Q: What does hybrid DFT (HSE06) give for ordered K1.5Na0.5O (P-3m1, trigonal)?
A: The electron effective mass m* is 0.48 m_e.

Q: What does DFT (r2SCAN) give for Ag2GeS2Te (Imm2, orthorhombic)?
A: The electron effective mass m* is 0.10 m_e.

Task: estimate the r2SCAN+D3(BJ) result for ordered Al2Se0.5S2.5 (Cm, monoclinic).
Answer: electron effective mass m* 0.57 m_e

Task: estimate the DFT-PBEsol result for SrMg5Se6 (C2/m, monoclinic).
Answer: electron effective mass m* 0.15 m_e